a free-standing (110) film of 6 cation layers cut from rutile (P42/mnm) TiO2, 2×1 cell, bare, doped with 1 Al for Ti and 1 F for O per 38 Å² cell, dopants in the outermost cation layer by one-shot HSE06 on r2SCAN+rVV10 orbitals and geometries (remark: the same calculation in r2SCAN+rVV10 missed its lab check) -> Al segregation energy with respect to the middle of the slab (negative values favor segregation) -0.088 eV per Al
monoclinic HfO2 (space group P21/c), Nb on Hf's site next to Sr on Hf's site, charge 0, spin 1/2, about C1 symmetry, nucleus: Hf with 7 O at 2.03 to 2.28 Å, 3.89 Å from the atom with the most spin by DD-PBE0 on HSE06 geometries (remark: this charge is never the stable one) -> net unpaired spin inside the atomic Voronoi polyhedron 0.006 electrons
beta-gallium(III) oxide, lithium dopant on a gallium site paired with a titanium dopant on a gallium site (Li_Ga–Ti_Ga), charge 0, spin 1/2, on the Ga site with 4 O at a mean 1.84 Å and the Ga site with 6 O at a mean 2.00 Å, about C1 symmetry, nucleus: Ga with 4 O at 1.82 to 1.89 Å, 1.89 Å from the atom with the most spin by HSE06 hybrid DFT (remark: the isotropic part lacks core polarization) -> isotropic hf interaction constant a of ⁶⁹Ga -81.8 MHz, Ga-69 dipolar hyperfine constant A_dip (A∥ = A_iso + 2A_dip) 1.34 MHz
BuSH adsorbed on bare monoclinic ZrO2(-111), coverage 0.75 per nm², reacted: split into C4H9S (on Zr) and H (on O), 1 S-H bond opened by HSE06-D3//r2SCAN+rVV10 (remark: not checked against measurements; other products may be lower) -> energy of reactive adsorption from the gas phase, negative for exothermic adsorption -1.95 eV
Al(CH₃CH(CH₂)CH₃)F₂ fragment on the aluminum/Ru-terminated RuAl(110) surface by detailed balance with unit sticking on rev-vdW-DF2 (remark: this method missed its lab check on binding energies) -> base-10 logarithm of the desorption rate constant in s⁻¹ at 200 °C -2.3, base-10 logarithm of the desorption rate constant in s⁻¹ at 300 °C 1.2, base-10 logarithm of the desorption rate constant in s⁻¹ at 400 °C 3.6
orthorhombic nickel monosilicide (space group Pnma), scandium dopant on a silicon site (Sc_Si) by optB86b-vdW on r2SCAN geometries (remark: not checked against measurements) -> defect formation energy of dissolved Sc, chemical potentials fixed by bulk Sc and bulk Si 0.05 eV
zinc-blende ZnTe, tin dopant on a tellurium site (Sn_Te), -2 charge state, 1 × 10²⁰ defects per cm³, excluding phonon scattering by free carriers by HSE06 (partly with r2SCAN force constants) + T-matrix and Boltzmann transport (remark: the same calculation in r2SCAN missed its lab check on dopants that give free carriers; the change in the bonds probably reaches beyond the atoms calculated) -> lattice thermal conductivity κL at 300 K in the mass-only approximation for defect scattering 17.9 W m⁻¹ K⁻¹
bare Rh(100) following iodine adsorption, 7.0 × 10¹⁴ cm⁻² I added, removal of one surface atom as Rh(g), surface area of 1.15 nm² per cell by rev-vdW-DF2//r2SCAN+rVV10 (remark: not checked against measurements; an upper bound; r2SCAN+rVV10's magnetism here may be an artefact) -> E_removal (easiest site found, any ligands from the surface) 6.29 eV
(101)-oriented SiO₂ in the alpha-cristobalite phase with 4.9 surface F atoms per nm², etch step (*O)3SiF + CF3(g) → (*O)2SiF(CF3) + *O• (CF3• breaking the Si-O back bond, from the Si side), simulation cell of 1.63 nm² by r2SCAN+rVV10 (remark: so low a frequency is only rough) -> ν_imag(TS) (lower bound) 69 1/cm
non-crystalline Ga-Zn oxide of metal composition Ga:Zn = 1:1, Ga atom (bonded to 4 O; 3.06 Å from the defect) at an O vacancy (charge +2; the missing O was bonded to 1 Ga and 2 Zn; nearest metals Zn at 2.5 Å, Zn at 2.5 Å, Ga at 2.8 Å, Ga at 3.1 Å and Ga at 3.4 Å) by r2SCAN meta-GGA (remark: not checked against measurements; a learned potential made the glass; includes a lasting rearrangement of the glass; without the cell's charged background, about 0.2 eV higher per unit of positive charge; with the core hole its sign may differ) -> initial-state chemical shift of the Ga 1s binding energy from its mean in the defect-free film 0.02 eV, initial-state gallium 1s core-electron binding energy minus that of the same atom without the defect -0.04 eV
wurtzite GaN (space group P63mc), Re on Ga's site, charge +1, spin 1/2, about Cs symmetry, nucleus: Ga with 4 N at 1.94 to 1.98 Å, 3.28 Å from the atom with the most spin, mean of 2 alike by HSE06 hybrid DFT (remark: the isotropic part lacks core polarization) -> principal value of A(⁶⁹Ga) closest to zero 35.4 MHz, intermediate-magnitude principal value of the ⁶⁹Ga hyperfine tensor 36.3 MHz, ⁶⁹Ga A-tensor eigenvalue of largest magnitude 46.1 MHz
non-crystalline Nb₂O₅, reaction Nb-O + H2S → Nb-SH + H-O of one molecule with one Nb-O bond, one scissile bond of 3.39 Å selected for a low-lying transition state, with 5 O around the target Nb and 2 Nb around the leaving O, whose other bonds are at 113° and 134° to it by transition-state theory on r2SCAN+rVV10 (remark: not checked against measurements; a learned potential made the glass; other bonds change too; the search is unsure in glasses with a metal; rough, as the saddle's unstable mode wasn't resolved; the attacked bond doesn't fully break; a higher saddle may lie on the way; no tunnelling or back reaction) -> log10(k/s⁻¹) at 400 °C, with the molecule already next to the bond 11.4, log10(k/s⁻¹) at 900 °C, with the molecule already next to the bond 12.0
Si(100)-(2×1), with one F on each dimer atom, one impact of a neutral 75 eV Ar atom, incident along the normal, aimed at a point 0.1 Å from the middle of the widest gap between the top atoms, on a line that passes 1.89 Å from Si 1.2 Å below the top and 0.15 Å from Si 2.5 Å below the top, slab at 0 K, depths below the host's highest atom, negative above it by r2SCAN molecular dynamics (remark: one trajectory, not a mean) -> nearest-neighbor distance dNN of the projectile at 0.7 fs 3.28 angstrom, nearest-neighbor distance dNN of the projectile at 4.1 fs 2.96 angstrom, nearest-neighbor distance dNN of the projectile at 7.5 fs 2.76 angstrom, nearest-neighbor distance dNN of the projectile at 10.9 fs 2.70 angstrom, nearest-neighbor distance dNN of the projectile at 14.4 fs 2.75 angstrom, nearest-neighbor distance dNN of the projectile at 17.8 fs 2.33 angstrom
amorphous In-Ga-Zn oxide (In:Ga:Zn = 4:1:1), In atom (with a share of the trapped electrons; neighbours O at 2.15, 2.20, 2.26, 2.37 and 2.51 Å; nearest metal Ga at 2.81 Å; 1.71 Å from the defect) at an O vacancy with one H 2.6 Å away (charge -1; as H on metal; the missing O was bonded to 3 In and 1 Zn; the metals nearest to the vacant site are Ga at 1.7 Å, In at 1.7 Å, In at 2.5 Å, In at 2.9 Å and Zn at 3.2 Å) by r2SCAN meta-GGA (remark: a learned potential made the glass; metals trap two of the electrons, and in HSE06 such forms are almost never as stable as charge +1) -> change in atomic-sphere s occupancy Δns (same atom, with the defect minus without) 0.09
reaction Ni(Cp)* → Ni(cyclo[CCHCHCHCH])* + H* on Ni(111) by harmonic transition-state theory on optB88-vdW//rev-vdW-DF2 (remark: the same calculation in rev-vdW-DF2 missed its lab check on barriers; an adsorbate's ring lies on the surface, and has nearly left its metal; the barrier may be too low, as DFT didn't follow the whole path) -> log10 kb (s⁻¹ per site, unit coverages) at 300 °C 8.3
Sb in place of Si at the coincidence-lattice heterointerface of C54 TiSi₂(001) and Ti-terminated TiN(111), substituting on the most compressed Si site, one solute atom per 1.38 nm², matched at 7:19 surface cells, rotated by 4.2°, TiN strained by -3.1% and -3.6%, with a the shortest axis and c the longest by r2SCAN meta-GGA (remark: not checked against measurements; an idealized interface, with no sites tried inside the TiN; may not be fully relaxed; the host has moments that may be an artifact; the interface was relaxed in a higher electronic state) -> E_seg vs. substitutional solute in bulk TiSi₂ (E_seg < 0: segregation favored) 0.03 eV
non-crystalline In-Zn oxide of metal composition In:Zn = 1:3, Zn atom (bonded to 4 O; 3.76 Å from the defect) at an O vacancy (charge +2; the missing O was bonded to 4 Zn; nearest metals Zn at 1.9 Å, Zn at 2.1 Å, Zn at 2.4 Å, Zn at 2.9 Å and Zn at 2.9 Å) by HSE06 on r2SCAN geometries (remark: such values missed their lab check; a learned potential made the glass) -> ⁶⁷Zn quadrupole coupling constant (C_Q) -12.9 MHz
Si(001)–Al₂O₃ interface, Al atom (bonded to 5 O at 1.79 to 2.05 Å; 2.1 Å from the defect's centre; 2.0 Å into the amorphous Al2O3 from the interface) at an O vacancy (charge +2; 2.8 Å into the amorphous Al2O3 from the interface) in a stack by r2SCAN ΔSCF on HSE06 geometries (remark: atoms' shifts narrowly missed their lab check; one small model of the interface; includes a wider rearrangement of the stack; a final state kept from drawing electrons into an empty level; the frozen core made Al's shifts 12% off in test molecules) -> defect-induced shift in the Al 2p binding energy of the same atom 1.25 eV
bare TiN(100), surface Ti atom (bonded to 5 N, and to F of the adsorbate; 0.1 Å below the adsorbate-free surface's top heavy atom) beside intact adsorbed CH3F, coverage 0.86 per nm² by PBEsol ΔSCF on r2SCAN+rVV10 geometries (remark: its lab check passed, but had no case like this) -> EB(Ti 2p3/2) − EB(substrate Ti 2p3/2) 0.11 eV
cubic copper (space group Fm3̄m), Mn_Cu-O_i pair, supercell of 108 sites, pair distance 1.90 Å, 4 shared host neighbours, O with 5 neighbouring Cu by r2SCAN meta-GGA (remark: not checked against measurements) -> binding energy Eb (positive values indicate an attractive interaction) 0.478 eV
hydroxylated anatase TiO2(001), with 4.7 terminal OH per nm², surface O atom (bonded to 2 Ti, and to Cl of the adsorbate; 0.9 Å below the adsorbate-free surface's top heavy atom) beside intact adsorbed ClF3, coverage 0.78 per nm² by r2SCAN ΔSCF on r2SCAN+rVV10 geometries (remark: its lab check passed, but had no case like this; the real surface's full reconstruction is left out; partly dissociated, with a bond stretched by over 18%) -> O 1s core ionization energy (relative to the vacuum level of the surface with no adsorbate, calibrated using one experimental peak) 536.96 eV, EB(O 1s) − EB(substrate O 1s) 1.31 eV, O 1s XPS shift due to initial-state effects, measured from the substrate's own peak 1.02 eV, final-state relaxation term in BE(O 1s) − BE(substrate O 1s) 0.29 eV
CHCHCCHCH₂CHC adsorbed on the Pt (111) facet by rev-vdW-DF2 -> minimum bond length from adsorbed-species carbon to surface platinum 1.96 angstrom, r_max(C–C), adsorbate-internal bonds 1.53 angstrom
hexagonal vanadium aluminum carbide (space group P6₃/mmc), chromium dopant on a vanadium site (Cr_V) by r2SCAN meta-GGA (remark: not checked against measurements) -> defect formation energy of dissolved Cr, chemical potentials fixed by bulk Cr and bulk V 1.00 eV
elementary step CH₃OH* → CH₃O* + H* on Cl-covered Mo(110) with 8.9 preadsorbed Cl atoms per nm², in-plane cell area 1.12 nm² by optB88-vdW//rev-vdW-DF2 (remark: the same calculation in rev-vdW-DF2 missed its lab check on clean surfaces' barriers) -> activation energy from the adsorbed reactant 0.82 eV, transition-state energy relative to the gas-phase reactant 0.56 eV
non-crystalline Ga-Zn oxide of metal composition Ga:Zn = 2:1, Ga atom (bonded to 4 O; 3.77 Å from the defect) at an O vacancy with one H 3.4 Å away (charge +1; as H on metal; the missing O was bonded to 2 Ga and 1 Zn; the metals nearest to the vacant site are Ga at 1.7 Å, Ga at 2.0 Å, Zn at 2.1 Å, Ga at 3.3 Å and Zn at 3.4 Å) by HSE06 on r2SCAN geometries (remark: such values missed their lab check; a learned potential made the glass; the sign means little, as η is near 1) -> ⁷¹Ga quadrupole coupling C_Q (eQV_zz/h) -22.5 MHz
gaseous W(CO)(NO), name: carbonyl(nitrosyl)tungsten by G0W0@ωB97X-D3(BJ)//ωB97X-D3(BJ) (remark: not checked against measurements) -> binding energy of occupied level 13, counted from the highest, with levels of like energy grouped 18.1 eV, binding energy of occupied level 14, counted from the highest, with levels of like energy grouped 21.4 eV, binding energy of occupied level 15, counted from the highest, with levels of like energy grouped 33.4 eV, binding energy of occupied level 16, counted from the highest, with levels of like energy grouped 34.6 eV
cubic ordered In₀.₂₅Al₀.₇₅As (space group P4̄3m), chromium dopant on an aluminum site (Cr_Al), ordered alloy by r2SCAN with HSE06 band edges (remark: this method missed its lab check on levels) -> ZPL position for hole capture by a center of charge -1 1.20 eV, relaxation energy for hole capture in charge state -1 0.15 eV, average vibrational quantum for hole capture by a center of charge -1 26 meV, lower bound on the HR factor for hole capture at charge -1 5.9, classical barrier for nonradiative hole capture in charge state -1 1.82 eV, emission linewidth at 300 K for hole capture by the -1 charge state 0.22 eV
trigonal Ni₂Al₃ (space group P3̄m1), migration of the bromine interstitial, stable site: Br in place of Ni, Ni pushed out, fastest path inside the (001) plane, 1 bar partial pressure of both HBr and H₂, dilute, no compound forming by r2SCAN+rVV10 + harmonic transition-state theory on rescaled r2SCAN geometries and vibrations (remark: not checked against measurements; the lowest interstitial has a host atom off its site, which may take a high barrier to reach; one saddle of the network is mostly a move of host atoms, with an assumed prefactor; reaching this path from the most stable site may cost more) -> log10 P (permeability in atoms/m/s, T = 100 °C) -46.9, log10 P (permeability in atoms/m/s, T = 400 °C) -18.4, log10 P (permeability in atoms/m/s, T = 800 °C) -5.1
hexagonal tantalum disilicide (space group P6₂22), lanthanum dopant on a silicon site (La_Si) by PBEsol on r2SCAN geometries (remark: not checked against measurements) -> defect formation energy of dissolved La, chemical potentials fixed by bulk La and bulk Si 5.03 eV
substitutional N on an O site near the amorphous HfO₂/amorphous InGa₃Zn₂O₈ interface, z = 5.5 Å into a-HfO₂ (z = 0 at interface 1), bonding neighbors: 4 Hf by HSE06 hybrid DFT (remark: one site in one model; a metastable level; includes a wider rearrangement of the stack; this method missed its lab check; includes rebonding) -> vertical transition level relative to the a-InGa₃Zn₂O₈ valence band maximum, q = +3 → +2 3.92 eV, reorganisation energy released in charge state +2 after vertical charge transition from +3 1.81 eV, vertical transition level relative to the a-InGa₃Zn₂O₈ valence band maximum, q = +2 → +3 0.56 eV, reorganisation energy released in charge state +3 after vertical charge transition from +2 1.55 eV, configuration-coordinate difference ΔQ between the +3 and +2 charge states 8.8 amu^½ Å
rutile GeO2 (space group P42/mnm), Zn on Ge's site, charge 0, spin 1, about Cs symmetry, nucleus: O with 2 Ge at 1.95 to 1.97 Å and 1 Zn at 2.09 Å, with the most spin by HSE06 hybrid DFT -> ¹⁷O isotropic hyperfine coupling constant -28.4 MHz, axial component of the ¹⁷O hyperfine tensor, (A∥ − A_iso)/2 -62.1 MHz, e²qQ/h for ¹⁷O -11.9 MHz, η_EFG 0.52, net unpaired spin inside the atomic Voronoi polyhedron 0.853 electrons, s contribution to the site's PAW-sphere spin magnetisation 0.013 electrons
cubic indium phosphide (space group F4̄3m), tin dopant on an indium site paired with a vacant phosphorus site (Sn_In–Va_P), charge 0, atom: P with 3 In at 2.56 to 2.57 Å and 1 Sn at 2.64 Å, 2.6 Å from the defect by PBEsol ΔSCF on r2SCAN geometries (remark: such values missed their lab check, which had only other elements; one k-point can split like atoms by about 0.3 eV) -> P 2p binding energy shift with respect to the pristine bulk -0.03 eV